Simulation summary

DFT-LDA run on TaS2, sheet finished: density of states N(E) averaged over approximately E_F ± 0.2 eV = 0.736 states/eV per atom
PW91 run on PtClBr, sheet, parallel-stacked bilayer, Br on top of Cl finished: density of states N(E) averaged over approximately E_F ± 0.2 eV = 2.009 states/eV per atom
DFT-LDA run on NbS2, sheet, bilayer, one layer rotated by 180°, S directly above S finished: density of states N(E) averaged over approximately E_F ± 0.2 eV = 0.844 states/eV per atom
DFT-LDA run on TiTe2, sheet, parallel-stacked bilayer, Te on top of Ti finished: density of states N(E) averaged over approximately E_F ± 0.2 eV = 0.492 states/eV per atom, bilayer E_bind per unit area = 0.236 J/m2
PBE+D3(BJ) run on In2ZnS4, sheet, bilayer, 0° twist, S over deeper-lying S (remark: doubtful) finished: density of states N(E) averaged over approximately E_F ± 0.2 eV = 0.109 states/eV per atom
DFT (r2SCAN) run on HfSeTe, sheet, two monolayers stacked with a 180° twist, tellurium above hafnium finished: density of states N(E) averaged over approximately E_F ± 0.2 eV = 0.139 states/eV per atom
PBE+D3(BJ) run on In2Te3, sheet, parallel-stacked bilayer, Te on top of In finished: density of states N(E) averaged over approximately E_F ± 0.2 eV = 0.526 states/eV per atom, bilayer E_bind per unit area = 0.357 J/m2
PBE+D3(BJ) run on NbSSe, sheet, parallel-stacked bilayer, Se on top of S finished: density of states N(E) averaged over approximately E_F ± 0.2 eV = 0.901 states/eV per atom, bilayer E_bind per unit area = 0.392 J/m2